Computed values

Task: estimate the transition-state theory on rev-vdW-DF2//r²SCAN+rVV10 result for bis(ethylcyclopentadienyl)ruthenium adsorbed on a full inhibitor layer of imidazole (bound by imidazole → C3H3N2* + ½ H2; 3.9 per nm²), less one molecule per cell, on clean TiN(100) surface (1.78 nm² supercell, gas pressure 10 Pa) (remark: not checked against measurements; the inhibitors move aside, over an unknown barrier; with estimated vibrations).
Answer: log₁₀ of the equilibrium fractional surface coverage of the undissociated molecule at 250 °C, reactions excluded -1.5

Task: estimate the optB88-vdW//r²SCAN+rVV10 result for H2O adsorbed on a full inhibitor layer of trimethoxy(phenyl)silane (bound by SiPh(OMe)3 + H* → SiC8H11O2* + CH4O; 2.1 per nm²) on OH-terminated amorphous SiO2 (4.1 OH nm⁻²) (1.45 nm² periodic slab model) (remark: r2SCAN+rVV10 missed its lab check on layers' densities and losses; one patch of a glass that a learned potential made; the slab has a lower form).
Answer: non-dissociative adsorption energy (negative if bound) -0.75 eV

Task: estimate the rev-vdW-DF2//r²SCAN+rVV10 result for the reaction O-H* + MoF6 → O-MoF5* + HF (with that O pulled off the surface) on hydroxylated monoclinic HfO2(-111) slab with a terminal OH density of 2.3 nm⁻² and a bridging OH density of 2.3 nm⁻² (1.31 nm² periodic slab model) (remark: r2SCAN+rVV10 missed its lab check on barriers; a lower path may exist).
Answer: energy of the transition state with respect to the separated reactants -1.36 eV

Task: estimate the transition-state theory on rev-vdW-DF2//r²SCAN+rVV10 result for Si(NCO)4 adsorbed on a full inhibitor layer of (dimethylamino)trimethylsilane (bound by SiMe3(NMe2) → SiC5H14N* + ½ H2; 1.9 per nm²), less one molecule per cell, on bare Ru(0001) surface (1.57 nm² supercell, gas pressure 10 Pa) (remark: not checked against measurements; with estimated vibrations).
Answer: log₁₀ of the equilibrium fractional surface coverage of the undissociated molecule at 250 °C, reactions excluded 0.0